First-principles data

DFT-HSE06 run on TiCu2Sn (space group P4/mmm) finished: calculated bandgap energy = 0.00 eV
MVS run on Ba3PtO4 (space group I4/mmm) finished: calculated bandgap energy = 2.38 eV
DFT-HSE06 run on SrLaNS (space group R3m) finished: calculated bandgap energy = 2.64 eV
DFT-HSE06 run on cubic ZnCoRuTa (space group F-43m) (remark: doubtful) finished: calculated bandgap energy = 0.24 eV
MGGAC run on zinc-blende cadmium(II) sulfide, uniaxial [001] strain of +1% finished: calculated bandgap energy = 2.09 eV [experimental value: unstrained CdS (sphalerite, F-43m): band gap = 2.42 eV (298 K)]
DFT-HSE06 run on eta-Ti3N2, at a pressure of 10 GPa finished: calculated bandgap energy = 0.00 eV
LDA+U+SOC run on hexagonal IrY (space group P63/mmc), cell parameters taken from LaIr finished: calculated bandgap energy = 0.00 eV
DFT (LDA) run on orthorhombic HgCdMg2S2Se2 (space group Pmm2), ε_biax = +3% in the (010) plane finished: calculated bandgap energy = 0.94 eV